First-principles data

| formula | functional | remark | result |
|---|---|---|---|
| the gas-phase reaction TiCl4(SMe2) → TiCl4 + Me2S | ωB97M-V//PBE0-D3(BJ) | not checked against measurements | bond dissociation enthalpy (BDE) at 298 K 47.9 kJ mol⁻¹; free energy change ΔG for the reaction at 298 K, 1 bar 2 kJ mol⁻¹; free energy change ΔG for the reaction at 500 K, 1 bar -31 kJ mol⁻¹; free energy change ΔG for the reaction at 700 K, 1 bar -62 kJ mol⁻¹ |
| the reaction CH3CO* → CH3C* + O* on Ni/Si-terminated NiSi(111) | r2SCAN+rVV10//rev-vdW-DF2 | the same calculation in rev-vdW-DF2 missed its lab check | activation energy from the adsorbed reactant 0.60 eV |